Computed values

Calculations on AsGaInN (space group P3m1, No. 156) with DFT (PBE) yield a formation energy of 0.22 eV/atom.

Calculations on Al12MoTaTi2 (space group P4/mmm, No. 123) with r2SCAN meta-GGA (remark: doubtful: it includes the strain energy of another functional's geometry) yield a formation energy of -0.41 eV/atom.

With PET-MAD-S 1.6 (machine-learned potential), we obtain for Sn2ZrS5Se (space group P3m1) (remark: doubtful: it includes the strain energy of another functional's geometry) a formation energy of -0.92 eV/atom.

Calculations on Al2LaO6Y (space group P-3m1, No. 164) with DFT (PBE) yield a formation energy of -3.16 eV/atom.